{"compound": "Sc₃RhPt₃", "space_group": "#148", "system": "Fe-for-Rh substitution (14-fold site), 1-in-4 replacement", "method": "r²SCAN", "average DOS within approximately ±0.4 eV of the Fermi level [states/eV per atom]": 0.546, "spin polarisation in the vicinity of the Fermi level [%]": -4.55, "M_tot per cell [μ_B]": 3.616, "largest on-site spin moment [μ_B]": 3.430}
{"compound": "wolframite-type ZnMoO₄", "system": "(001) face, film thickness 7.3 Å", "method": "HSEsol", "calculated direct gap E_g,dir [eV]": 3.990, "experiment": "bulk ZnMoO4 (wolframite, P2/c): band gap = 3.22 eV"}
{"compound": "Y5Bi4Se", "space_group": "I4/m", "system": "(100) surface, 19.4 Å film", "method": "HISS", "calculated bandgap energy [eV]": 0.00}
{"compound": "ZrNb₄CrC₆", "space_group": "#10", "system": "neutral C vacancy (site 1 of 4), calculated in a cell of 24 atoms", "method": "r²SCAN", "remark": "not the ground state", "average DOS within approximately ±0.4 eV of the Fermi level [states/eV per atom]": 0.323, "spin polarisation in the vicinity of the Fermi level [%]": 7.30, "M_tot per cell [μ_B]": 4.735, "largest on-site spin moment [μ_B]": 2.433}